Calculated properties

CuTe₂Y [P3m1, trigonal]
functional: DFT (r2SCAN)
net magnetization: 0.0 μB/atom

AgNi₂O₆Te [P1, triclinic]
functional: r²SCAN+U
net magnetization: 0.1 μB/atom

MgB2O4 [C2/c]
functional: r²SCAN+rVV10
net magnetization: 0.0 μB/atom

F₆MgOs [R3̄, rhombohedral]
functional: DFT (r2SCAN)
remark: the magnetic order is undecided
net magnetization: 0.2 μB/atom

rhombohedral LaAlO3 [R-3c]
functional: r²SCAN+rVV10
net magnetization: 0.0 μB/atom

L12 Ag₃Mg [Pm3̄m, cubic]
functional: DFT (r2SCAN)
net magnetization: 0.0 μB/atom

Nb₂S [P4/nmm, tetragonal]
functional: vdW-DF3-opt2
net magnetization: 0.0 μB/atom

SrSi6N8 [Imm2]
functional: hybrid DFT (HSE06)
net magnetization: 0.0 μB/atom

TlPd2Se3 [P-3m1]
functional: DFT (r2SCAN)
net magnetization: 0.0 μB/atom

In₃S₂Se₂ [C2/m, monoclinic]
functional: r²SCAN+rVV10
net magnetization: 0.0 μB/atom

Cd₄MnTe₅ [I4̄, tetragonal]
functional: DFT (r2SCAN)
net magnetization: 0.0 μB/atom

Ni₂Zn₃Zr [P6/mmm, hexagonal]
functional: DFT (r2SCAN)
net magnetization: 0.0 μB/atom